Simulation summary

* TiVGe (Pnma, no. 62): DFT (PBEsol) formation enthalpy -0.61 eV per atom
* TiMoN (I41md, no. 109): DFT-LDA (remark: doubtful: it includes the strain energy of another functional's geometry) formation enthalpy -1.11 eV per atom
* Y3PtIn3Sn2 (P-62m, no. 189): DFT (PBEsol) formation enthalpy -0.75 eV per atom
* Nb2TiMoC4 (I-4m2, no. 119): r2SCAN meta-GGA formation enthalpy -0.62 eV per atom
* CuAg3Al4O8 (R-3m): HSE06 hybrid DFT formation enthalpy -2.06 eV per atom
* GaAl3SbPAs2 (Amm2, no. 38): HSE06 hybrid DFT formation enthalpy -0.49 eV per atom
* In4Au8Bi3Sb (Fmm2): DFT (PBEsol) formation enthalpy -0.13 eV per atom
* Y2ZrAs3 (I4/mmm, no. 139): PET-OMat-S (machine-learned potential) formation enthalpy -1.39 eV per atom
* AuIn2 (Fm-3m): PET-OMat-S (machine-learned potential) formation enthalpy -0.26 eV per atom [expt.: formation enthalpy = -18 kcal/mol (298.15 K)]
* Ag2HgSiS3Se (Cm, no. 8): r2SCAN meta-GGA formation enthalpy -0.39 eV per atom
* HfBiTe (R-3m, no. 166): r2SCAN+D3(BJ) formation enthalpy -0.48 eV per atom
* Hf3TiRh4Si4 (Pm): DFT (PBEsol) formation enthalpy -1.09 eV per atom
* Mg2HgZnSe2S2 (C2): HSE06 hybrid DFT formation enthalpy -1.02 eV per atom
* YInSe3 (P3m1, no. 156), 2D sheet, 1 layer: HSE06+D3(BJ) (remark: doubtful: it includes the strain energy of another functional's geometry) formation enthalpy -1.27 eV per atom
* Ga6As3P2Sb (Cm, no. 8): MACE-MPA-0 (machine-learned potential) formation enthalpy -0.18 eV per atom
* Y4InSe3 (I4/mmm, no. 139): HSE06 hybrid DFT formation enthalpy -1.65 eV per atom